First-principles data

We ran r²SCAN+rVV10 shifted to the HSE06 gap on LaAuS2 (C2/m) and found that its n_∞ is 2.45, its high-frequency dielectric constant is 6.01, its index of refraction at 589 nm is 2.62, its long-wavelength Δn is 0.350, its birefringence at a wavelength of 589 nm is 0.425 and its lowest photon energy with direct absorption coefficient α_dir ≥ 1 μm⁻¹ is 2.89 eV.
We ran r²SCAN+U shifted to the HSE06 gap on BaUO3 (Imma) and found that its n_∞ is 2.04, its high-frequency dielectric constant is 4.17, its index of refraction at 589 nm is 2.10, its long-wavelength Δn is 0.007, its birefringence at a wavelength of 589 nm is 0.006 and its lowest photon energy with direct absorption coefficient α_dir ≥ 1 μm⁻¹ is 3.05 eV.
We ran r²SCAN+rVV10 shifted to the HSE06 gap on Cs2Ce2HfSe6 (C2/m) and found that its n_∞ is 2.11, its high-frequency dielectric constant is 4.46, its index of refraction at 589 nm is 2.19, its long-wavelength Δn is 0.126, its birefringence at a wavelength of 589 nm is 0.154 and its reciprocal dispersive power is 19.
We ran r²SCAN shifted to the HSE06 gap on NaMg2CoH8 (P-3m1) and found that its n_∞ is 1.85, its high-frequency dielectric constant is 3.41, its index of refraction at 589 nm is 1.90, its long-wavelength Δn is 0.075, its birefringence at a wavelength of 589 nm is 0.080 and its reciprocal dispersive power is 23.
We ran r²SCAN+U shifted to the HSE06 gap on BaAgCoF6 (P1) and found that its n_∞ is 1.66, its high-frequency dielectric constant is 2.76, its index of refraction at 589 nm is 1.69, its long-wavelength Δn is 0.068, its birefringence at a wavelength of 589 nm is 0.080 and its reciprocal dispersive power is 28.
When ordered Ba0.125Sr0.875MoO3 (P2) is calculated with r²SCAN+U shifted to the HSE06 gap, the n_∞ is 2.65, the high-frequency dielectric constant is 7.03, the long-wavelength Δn is 0.716, the birefringence at a wavelength of 589 nm is 1.242, the lowest photon energy with direct absorption coefficient α_dir ≥ 1 μm⁻¹ is 1.62 eV and the computed absorption threshold measured from the band-gap energy is 0.49 eV.
We ran r²SCAN+rVV10 shifted to the HSE06 gap on NaInI2 (R3m) and found that its n_∞ is 2.23, its high-frequency dielectric constant is 4.99, its index of refraction at 589 nm is 2.40, its long-wavelength Δn is 0.122, its birefringence at a wavelength of 589 nm is 0.146 and its reciprocal dispersive power is 9.2.
We ran r²SCAN+rVV10 shifted to the HSE06 gap on PbInSe2Br (P21/m) and found that its n_∞ is 2.71, its high-frequency dielectric constant is 7.34, its index of refraction at 589 nm is 3.05, its long-wavelength Δn is 0.334, its birefringence at a wavelength of 589 nm is 0.542 and its lowest photon energy with direct absorption coefficient α_dir ≥ 1 μm⁻¹ is 2.50 eV.
We ran r²SCAN+rVV10 shifted to the HSE06 gap on AuSbS3 (P21/c) and found that its n_∞ is 3.01, its high-frequency dielectric constant is 9.05, its index of refraction at 589 nm is 3.84, its long-wavelength Δn is 0.444, its birefringence at a wavelength of 589 nm is 0.837 and its lowest photon energy with direct absorption coefficient α_dir ≥ 1 μm⁻¹ is 1.80 eV.
We ran r²SCAN shifted to the HSE06 gap+SOC on Pb2Mg(BO3)2 (C2/m) and found that its n_∞ is 2.16, its high-frequency dielectric constant is 4.69, its index of refraction at 589 nm is 2.25, its long-wavelength Δn is 0.176, its birefringence at a wavelength of 589 nm is 0.211 and its reciprocal dispersive power is 18.
When PbTi(PO4)2 (C2/c) is calculated with r²SCAN shifted to the HSE06 gap, the n_∞ is 1.89, the high-frequency dielectric constant is 3.59, the index of refraction at 589 nm is 1.94, the long-wavelength Δn is 0.067, the birefringence at a wavelength of 589 nm is 0.077 and the reciprocal dispersive power is 25.
We ran r²SCAN+rVV10 shifted to the HSE06 gap on Tl3CeY2S6 (C2/m) and found that its n_∞ is 2.36, its high-frequency dielectric constant is 5.58, its index of refraction at 589 nm is 2.46, its long-wavelength Δn is 0.046, its birefringence at a wavelength of 589 nm is 0.052 and its lowest photon energy with direct absorption coefficient α_dir ≥ 1 μm⁻¹ is 2.79 eV.
When CsPbTmBr6 (P312) is calculated with r²SCAN+rVV10 shifted to the HSE06 gap, the n_∞ is 1.83, the high-frequency dielectric constant is 3.34, the index of refraction at 589 nm is 1.88, the long-wavelength Δn is 0.040, the birefringence at a wavelength of 589 nm is 0.049 and the reciprocal dispersive power is 22.
We ran r²SCAN shifted to the HSE06 gap on Ba3RuO6 (P21/c) and found that its n_∞ is 2.81, its high-frequency dielectric constant is 7.89, its index of refraction at 589 nm is 2.56, its long-wavelength Δn is 0.699, its birefringence at a wavelength of 589 nm is 1.607 and its lowest photon energy with direct absorption coefficient α_dir ≥ 1 μm⁻¹ is 1.36 eV.
When CsMgCrCl6 (P312) is calculated with r²SCAN+U+rVV10 shifted to the HSE06 gap, the n_∞ is 1.69, the high-frequency dielectric constant is 2.85, the index of refraction at 589 nm is 1.72, the long-wavelength Δn is 0.006, the birefringence at a wavelength of 589 nm is 0.009 and the reciprocal dispersive power is 29.
We ran r²SCAN shifted to the HSE06 gap on Na2ThGeS4 (P2/m) and found that its n_∞ is 2.54, its high-frequency dielectric constant is 6.44, its index of refraction at 589 nm is 2.75, its long-wavelength Δn is 0.279, its birefringence at a wavelength of 589 nm is 0.379 and its lowest photon energy with direct absorption coefficient α_dir ≥ 1 μm⁻¹ is 2.96 eV.
We ran r²SCAN shifted to the HSE06 gap on CaSbF6 (R-3) and found that its n_∞ is 1.59, its high-frequency dielectric constant is 2.52, its index of refraction at 589 nm is 1.26, its long-wavelength Δn is 0.027, its birefringence at a wavelength of 589 nm is 0.073 and its lowest photon energy with direct absorption coefficient α_dir ≥ 1 μm⁻¹ is 1.70 eV.
We ran r²SCAN shifted to the HSE06 gap+SOC on Cs2Po (Fm-3m) and found that its n_∞ is 2.02, its high-frequency dielectric constant is 4.07, its index of refraction at 589 nm is 2.37, its lowest photon energy with direct absorption coefficient α_dir ≥ 1 μm⁻¹ is 2.11 eV, its computed absorption threshold measured from the band-gap energy is 0.46 eV and its lowest photon energy with direct absorption coefficient α_dir ≥ 10 μm⁻¹ is 2.75 eV.
When C20H31N8O11V3Zn2 (P1) is calculated with r²SCAN+rVV10 shifted to the HSE06 gap, the n_∞ is 1.78, the high-frequency dielectric constant is 3.15, the index of refraction at 589 nm is 1.81, the long-wavelength Δn is 0.122, the birefringence at a wavelength of 589 nm is 0.131 and the reciprocal dispersive power is 27.
When C9H10ClN3O5Ru (P-1) is calculated with r²SCAN+rVV10 shifted to the HSE06 gap, the n_∞ is 1.84, the high-frequency dielectric constant is 3.37, the index of refraction at 589 nm is 1.90, the long-wavelength Δn is 0.228, the birefringence at a wavelength of 589 nm is 0.304 and the reciprocal dispersive power is 15.
We ran r²SCAN+rVV10 shifted to the HSE06 gap on Rb4CdCl6 (R-3c) and found that its n_∞ is 1.64, its high-frequency dielectric constant is 2.67, its index of refraction at 589 nm is 1.66, its long-wavelength Δn is 0.006, its birefringence at a wavelength of 589 nm is 0.006 and its reciprocal dispersive power is 45. In experiments on it, the refractive index is 1.58 (at 589 nm).
When Li3Fe2(AsO4)3 (P21/c) is calculated with r²SCAN+U shifted to the HSE06 gap, the n_∞ is 1.82, the high-frequency dielectric constant is 3.30, the index of refraction at 589 nm is 1.86, the long-wavelength Δn is 0.025, the birefringence at a wavelength of 589 nm is 0.028 and the reciprocal dispersive power is 25.
We ran r²SCAN+rVV10 shifted to the HSE06 gap on Cs2MgCd2Se4 (C2/m) and found that its n_∞ is 2.26, its high-frequency dielectric constant is 5.13, its index of refraction at 589 nm is 2.41, its long-wavelength Δn is 0.070, its birefringence at a wavelength of 589 nm is 0.093 and its lowest photon energy with direct absorption coefficient α_dir ≥ 1 μm⁻¹ is 2.71 eV.
When Tl2Np2ZrSe6 (C2/m) is calculated with r²SCAN+rVV10 shifted to the HSE06 gap, the n_∞ is 2.94, the high-frequency dielectric constant is 8.66, the index of refraction at 589 nm is 2.51, the long-wavelength Δn is 0.439, the birefringence at a wavelength of 589 nm is 0.603 and the lowest photon energy with direct absorption coefficient α_dir ≥ 1 μm⁻¹ is 1.64 eV.